Computed values

PBEsol gives Ga2AlP3 in Cm a formation energy per atom of -0.46 eV atom⁻¹.

PBE+U gives Ca3MnNiO6 in R-3c, #167 a formation energy per atom of -2.60 eV atom⁻¹.

LDA predicts that InSb3Se4Te2 in R3m (remark: doubtful: it includes the strain energy of another functional's geometry) has a formation energy per atom of -0.30 eV atom⁻¹.

PET-OMAD-S (machine-learned potential) gives ruthenium monosilicide in P63/mmc, #194 a formation energy per atom of -0.42 eV atom⁻¹. Experimentally, RuSi (phase not stated) has a formation enthalpy of -84.5 kJ/mol, or -0.438 eV/atom (298 K).

SevenNet-0 (machine-learned potential) gives alpha-germanium telluride in R3m, #160 a formation energy per atom of -0.13 eV atom⁻¹. When it is measured, the formation enthalpy is -33.5 kJ/mol, or -0.174 eV/atom.

revPBE gives AlScCl6 in R3 (remark: doubtful: it includes the strain energy of another functional's geometry) a formation energy per atom of -1.84 eV atom⁻¹.

rSCAN predicts that Ti2Pt2GeSi in R3m, #160 (remark: doubtful: it includes the strain energy of another functional's geometry) has a formation energy per atom of -1.00 eV atom⁻¹.

SevenNet-0 (machine-learned potential) gives Sr4HfO6 in R-3c, #167 a formation energy per atom of -3.01 eV atom⁻¹.